First-principles data

Calculations on a pair made of Cl in an interstitial position and Bi at a substitutional site in Si (net spin moment: 1 μB for charge +1, 0 μB for charge 0) with DFT (r2SCAN) (remark: it has rearranged away from the named sites; one charge is never the lowest (negative U); the pair isn't bound at some charges; such barriers missed their lab check, and real ones can be far lower) yield a Marcus electron-capture barrier, q = +1 of 0.44 eV, an E_b,p (classical, CC diagram, q = 0 before capture) of 0.08 eV and a Marcus-theory energy barrier to hole capture, initial charge 0 of 0.03 eV.

Calculations on a pair made of H in an interstitial position and a Ti substitutional on Hf in monoclinic HfO2 (spin state with total moment 0 μB for defect charge -1 and 1 μB for defect charge -2, metastable form of the defect at charge -1) with DFT (r2SCAN) (remark: one charge is never the lowest (negative U); the pair isn't bound at some charges; such barriers missed their lab check, and real ones can be far lower) yield a Marcus electron-capture barrier, q = -1 of 0.01 eV.

Calculations on interstitial O in wurtzite ZnO [P63mc] (net spin 1 μB at charge +1 and 0 μB at charge 0) with hybrid DFT (HSE06) (remark: from an extrapolated curve; such barriers missed their lab check, and real ones can be far lower) yield a Marcus electron-capture barrier, q = +1 of 0.11 eV, an E_b,p (classical, CC diagram, q = 0 before capture) of 0.04 eV and a Marcus-theory energy barrier to hole capture, initial charge 0 of 0.06 eV.

Calculations on a Re substitutional on Ga in β-Ga2O3 [C2/m, No. 12] (6-fold O-coordinated Ga site, mean distance 2.00 Å, total magnetic moment 2 μB for q = +2 and 3 μB for q = +1) with DFT (r2SCAN) (remark: the host also self-traps holes; such barriers missed their lab check, and real ones can be far lower) yield a Marcus-theory energy barrier to hole capture, initial charge +1 of 0.02 eV.

Calculations on Y on C's site in C [Fd-3m] (net spin 1 μB at charge +2 and 0 μB at charge +1) with HISS (remark: may be a broken-symmetry spin state; the spin is unsure; such barriers missed their lab check, and real ones can be far lower) yield a Marcus-theory energy barrier to hole capture, initial charge +1 of 0.03 eV.

With DD-r²SCAN, we obtain for Sb on Zn's site in ZnTe [F-43m] (net spin 1 μB at charge 0 and 0 μB at charge -1) (remark: one vibration describes it poorly; other motions may carry the capture; such barriers missed their lab check, and real ones can be far lower) a Marcus electron-capture barrier, q = 0 of 0.01 eV and a Marcus-theory energy barrier to hole capture, initial charge -1 of 0.50 eV.

Calculations on a pair made of an O vacancy and a C substitutional on O in corundum (Al2O3) (spin state with total moment 0 μB for defect charge +2 and 1 μB for defect charge +1, metastable form of the defect at charge +1) with HISS (remark: it has rearranged away from the named sites; a lower electronic state was found; the carrier changes its orbital on the way; such barriers missed their lab check, and real ones can be far lower) yield a Marcus electron-capture barrier, q = +2 of 0.73 eV.

With hybrid DFT (HSE06), we obtain for a Ti substitutional on Hf in HfSiO4 [I4_1/amd, No. 141] (net spin moment: 1 μB for charge -1, 2 μB for charge -2) (remark: the carrier changes its orbital on the way; such barriers missed their lab check, and real ones can be far lower) a Marcus electron-capture barrier, q = -1 of 0.02 eV.

With hybrid DFT (HSE06), we obtain for a pair made of H in an interstitial position and a Si antisite on the N site in beta-Si3N4 [P6_3/m, No. 176] (3-fold Si-coordinated N site, mean distance 1.74 Å, total magnetic moment 0 μB for q = +2 and 1 μB for q = +1, metastable configuration for q = +2) (remark: one charge is never the lowest (negative U); the pair isn't bound at some charges; such barriers missed their lab check, and real ones can be far lower) a Marcus electron-capture barrier, q = +2 of 1.17 eV, an E_b,p (classical, CC diagram, q = +1 before capture) of 0.00 eV and a Marcus-theory energy barrier to hole capture, initial charge +1 of 0.00 eV.

Calculations on a Cr substitutional on B in BN [F-43m, No. 216] (net spin moment: 3 μB for charge 0, 4 μB for charge -1) with DD-r²SCAN (remark: the carrier changes its orbital on the way; such barriers missed their lab check, and real ones can be far lower) yield a Marcus electron-capture barrier, q = 0 of 0.78 eV.

Calculations on Pd on Zr's site in monoclinic ZrO2 [P21/c] (net spin 0 μB at charge 0 and 1 μB at charge -1) with hybrid DFT (HSE06) (remark: such barriers missed their lab check, and real ones can be far lower) yield a Marcus electron-capture barrier, q = 0 of 0.67 eV.

Calculations on a W substitutional on In in InP (net spin moment: 2 μB for charge +1, 1 μB for charge 0) with DD-r²SCAN (remark: such barriers missed their lab check, and real ones can be far lower) yield a Marcus electron-capture barrier, q = +1 of 0.05 eV.